Calculated properties

Q: What does r²SCAN on r²SCAN+rVV10 geometries give for a surface N atom (bonded to 3 Si, and to C of the adsorbate; 1.4 Å below the adsorbate-free surface's top heavy atom) beside intact adsorbed butanal on NH<sub>2</sub>/NH-terminated a-Si<sub>3</sub>N<sub>4</sub> (4.3 NH<sub>2</sub> nm⁻², 4.3 NH nm⁻²) (adsorption density 0.86 nm⁻²) (remark: one small patch, and a learned potential made the glass; the surface is metastable, as it has a lower form; at best metastable, as a reacted form is lower)?
A: The Bader charge of N (ground state) is -1.93 e and the Bader charge of N (with the core hole, counting its charge) is -1.55 e.